First-principles data

DFT (r2SCAN) gives Sr2CaPd3Si6 (space group C2/m) (remark: doubtful: it relaxed to a cell whose proportions differ from the given one's by over 8%) a ΔH_f of -0.62 eV atom⁻¹.
MACE-MPA-0 (machine-learned potential) gives Pb4 S1 Se1 Te2 (space group R3m) a ΔH_f of -0.34 eV atom⁻¹.
DFT (r2SCAN) gives Ga3AlP3N (space group Pmm2) a ΔH_f of -0.54 eV atom⁻¹.
rev-vdW-DF2 predicts that Hg1 Pb3 Se2 Te2 (space group R-3m) has a ΔH_f of -0.39 eV atom⁻¹.
DFT-PBEsol gives Mn2ZnGaGe2 (space group Cmcm) a ΔH_f of -0.12 eV atom⁻¹.
PET-MAD-S 1.6 (machine-learned potential) gives Hf2 Pd1 Pt1 (space group P4/mmm) (remark: doubtful: it relaxed to a cell whose proportions differ from the given one's by over 8%) a ΔH_f of -0.82 eV atom⁻¹.
DFT-PBEsol gives In2 S2 Te2 Y1 (space group Cm) a ΔH_f of -0.81 eV atom⁻¹.
hybrid DFT (HSE06) gives Ca1 Cu2 Si1 (space group R-3m) a ΔH_f of -0.30 eV atom⁻¹.
DFT (r2SCAN) gives ordered Zr2.5Ti0.5Sn (space group I4/mmm) a ΔH_f of -0.37 eV atom⁻¹.
LAK gives S2 Se4 Ti3 (space group P-3m1) (remark: doubtful: it includes the strain energy of another functional's geometry) a ΔH_f of -1.29 eV atom⁻¹.
DFT-PBEsol gives Cu1 K1 Mg1 S2 (space group P2/c) a ΔH_f of -1.01 eV atom⁻¹.
r²SCAN+rVV10+SOC predicts that AuCuInGaTe4 (space group I-4) has a ΔH_f of -0.27 eV atom⁻¹.
DFT-PBEsol gives Mg1 N2 Sc4 Ti2 Zn1 (space group I4/mmm) a ΔH_f of -0.90 eV atom⁻¹.
hybrid DFT (HSE06) gives Ba2 Sc1 Sr1 (space group F-43m) a ΔH_f of 0.33 eV atom⁻¹.
PBEsol+D3(BJ) gives Hg1 Mg2 S4 Zn1 (space group P3m1) a ΔH_f of -1.00 eV atom⁻¹.
optB88-vdW predicts that B1 Cd2 Cl1 N2 (space group C2/c) has a ΔH_f of -0.72 eV atom⁻¹.
PET-OMAD-S (machine-learned potential) gives Ag1 Au2 Nb1 (space group P4/mmm) a ΔH_f of -0.12 eV atom⁻¹.
DFT-PBEsol predicts that C3 Se1 Zn3 (space group P-6m2) has a ΔH_f of 0.75 eV atom⁻¹.
DFT (r2SCAN) gives As1 K1 Na1 Rb1 (space group P63mc) a ΔH_f of -0.49 eV atom⁻¹.
SevenNet-l3i5 (machine-learned potential) gives Gd1 O1 Se2 Te1 (space group P4/nmm) a ΔH_f of -1.51 eV atom⁻¹.
DFT (r2SCAN) predicts that C5 Si3 W2 (space group P3m1) has a ΔH_f of 0.14 eV atom⁻¹.
DFT (r2SCAN) gives LaAgZn2Al (space group Imm2) a ΔH_f of -0.36 eV atom⁻¹.
MACE-MPA-0 (machine-learned potential) predicts that Cu2Lu2STe3 (space group C2) has a ΔH_f of -0.92 eV atom⁻¹.
DFT (LDA) predicts that As4 Be1 Sn2 Zn1 (space group I-4) (remark: doubtful: it includes the strain energy of another functional's geometry) has a ΔH_f of -0.15 eV atom⁻¹.